PET-OMat-S (machine-learned potential) gives Cd₄Co [No. 87] ((001)-plane biaxial strain: +1.5%) a lowest optical phonon at the zone centre (negative if imaginary) of 34.37 cm⁻¹. hybrid DFT (HSE06) predicts that Zn₂GeTe₄ [No. 121] (+0.75% axial strain in the [100] direction) has a lowest optical phonon at the zone centre (negative if imaginary) of 55.53 cm⁻¹. revPBE0 gives AlNbO₄ [No. 30] (+2.4% axial strain in the [100] direction) a lowest optical phonon at the zone centre (negative if imaginary) of 141.0 cm⁻¹. hybrid DFT (HSE06) gives KRbIn₂As₂O [No. 8] (+1.5% shear, axes [010] and [100]) a lowest optical phonon at the zone centre (negative if imaginary) of 60.10 cm⁻¹. DFT (r2SCAN) predicts that Y₃NbO₇ [No. 63] has a lowest optical phonon at the zone centre (negative if imaginary) of -94.87 cm⁻¹, a mean electronic relative permittivity of 4.520 and a long-wavelength refractive index (mean over directions) of 2.126. HSE06+D3(BJ) gives ZrOHI [No. 166] (under an applied pressure of 2 GPa) a lowest optical phonon at the zone centre (negative if imaginary) of 66.13 cm⁻¹. DFT (PBEsol) predicts that Nb5Zn [P-62m] has a lowest optical phonon at the zone centre (negative if imaginary) of -74.78 cm⁻¹. hybrid DFT (HSE06) predicts that InB₃P₂Sb₂ [No. 115] has a lowest optical phonon at the zone centre (negative if imaginary) of 77.98 cm⁻¹. r2SCAN+D3(BJ) gives GeS2 [P21/c] (on the lattice of SiS2) a lowest optical phonon at the zone centre (negative if imaginary) of 63.61 cm⁻¹. DFT (PBEsol) predicts that CsRbBi₂S₄ [No. 5] has a lowest optical phonon at the zone centre (negative if imaginary) of 33.60 cm⁻¹, a mean electronic relative permittivity of 5.211 and a long-wavelength refractive index (mean over directions) of 2.283. EAM (force field) gives CsCl-type NiAl (+1% axial strain in the [110] direction) a lowest optical phonon at the zone centre (negative if imaginary) of 317.7 cm⁻¹. DFT (r2SCAN) predicts that Pd₅Ag₃ [No. 65] (+1.6% axial strain in the [010] direction) has a lowest optical phonon at the zone centre (negative if imaginary) of 87.43 cm⁻¹. DFT (r2SCAN) predicts that Ca₂NI [No. 194] (under an applied pressure of 1.5 GPa) has a lowest optical phonon at the zone centre (negative if imaginary) of 55.45 cm⁻¹, a mean electronic relative permittivity of 5.216, a long-wavelength refractive index (mean over directions) of 2.284 and a birefringence (extraordinary less ordinary index) of 0.012. hybrid DFT (HSE06) predicts that YRu2SiP [I4mm] (on the lattice of YFe2SiP) has a lowest optical phonon at the zone centre (negative if imaginary) of 188.7 cm⁻¹. PET-OMat-S (machine-learned potential) gives InGa₃P₃Sb [No. 156] ((112̄0)-plane biaxial strain: +1.6%) a lowest optical phonon at the zone centre (negative if imaginary) of 41.29 cm⁻¹. DFT (PBEsol) gives Rb₂LiIrBr₆ [No. 164] (under biaxial strain of +2.4% in the (112̄0) plane, other dimensions fixed) a lowest optical phonon at the zone centre (negative if imaginary) of 16.82 cm⁻¹, a mean electronic relative permittivity of 3.438 and a long-wavelength refractive index (mean over directions) of 1.854. DFT (r2SCAN) gives ordered Ge₀.₆₂₅Si₀.₃₇₅ [No. 8] ((010)-plane biaxial strain: +1%) a lowest optical phonon at the zone centre (negative if imaginary) of 76.68 cm⁻¹. PET-MAD-S 1.6 (machine-learned potential) predicts that Cd₂ZnSeTe₂ [No. 8] has a lowest optical phonon at the zone centre (negative if imaginary) of 40.45 cm⁻¹, a mean lattice thermal conductivity at 300 K of 5.340 W/(m K) and a mean lattice thermal conductivity at 300 K with a single isotope of each element of 5.433 W/(m K). PET-OMat-S (machine-learned potential) gives Sc2S [P4/nmm] a lowest optical phonon at the zone centre (negative if imaginary) of 91.02 cm⁻¹. DFT (PBEsol) predicts that AlTaSe₄ [No. 13] has a lowest optical phonon at the zone centre (negative if imaginary) of 56.06 cm⁻¹. DFT (r2SCAN) predicts that Ta2MoIr [P4/mmm] (remark: doubtful: differences from other cells or methods may come from unequal k-meshes, smearings or other settings) has a lowest optical phonon at the zone centre (negative if imaginary) of 106.9 cm⁻¹. DFT (r2SCAN) gives BaMgLi₂V₂O₈ [No. 147] a lowest optical phonon at the zone centre (negative if imaginary) of 103.9 cm⁻¹. rVV10 predicts that SiSe₂ [No. 72] (remark: doubtful: it relaxed to a cell whose proportions differ from the given one's by over 8%) has a lowest optical phonon at the zone centre (negative if imaginary) of 53.87 cm⁻¹. DFT (r2SCAN) predicts that CsMgBeF₅ [No. 1] has a lowest optical phonon at the zone centre (negative if imaginary) of 35.57 cm⁻¹. r2SCAN+rVV10 gives Tl₂Pb₂S₃ [No. 12] a lowest optical phonon at the zone centre (negative if imaginary) of 38.14 cm⁻¹. hybrid DFT (HSE06) gives SrGe₄O₉ [No. 5] a lowest optical phonon at the zone centre (negative if imaginary) of 66.80 cm⁻¹. rev-vdW-DF2 gives HfZr₂ [No. 191] a lowest optical phonon at the zone centre (negative if imaginary) of 89.94 cm⁻¹. MACE-MPA-0 (machine-learned potential) predicts that Ru₅Cu₃ [No. 38] has a lowest optical phonon at the zone centre (negative if imaginary) of 77.41 cm⁻¹. DFT (PBEsol) predicts that Ba₅In [No. 123] ((100)-plane biaxial strain: +1.2%) has a lowest optical phonon at the zone centre (negative if imaginary) of 23.33 cm⁻¹. HSE12 predicts that IrRh₂Zn [No. 65] has a lowest optical phonon at the zone centre (negative if imaginary) of 71.42 cm⁻¹. PET-OMAD-S (machine-learned potential) gives Cd₃SnTe₄ [No. 121] a lowest optical phonon at the zone centre (negative if imaginary) of 23.64 cm⁻¹. DFT (r2SCAN) gives In₃AlP₂As₂ [No. 156] a lowest optical phonon at the zone centre (negative if imaginary) of 39.20 cm⁻¹.